Simulation summary

We ran r2SCAN+rVV10 on cyclopentadienyltris(dimethylamino)zirconium adsorbed on the pristine Ru(0001) surface (undissociated, 0.99 molecules/nm²) (remark: partly dissociated, with a bond stretched by over 18%) and found that its shortest bond from adsorbate Zr to surface Ru is 2.74 Å, its shortest bond from adsorbate C to surface Ru is 2.12 Å, its largest Δr(Zr–C) upon adsorption is 2.256 Å, its maximum adsorption-induced C–C bond length change is 0.088 Å and its largest Δr(Zr–N) upon adsorption is 0.079 Å.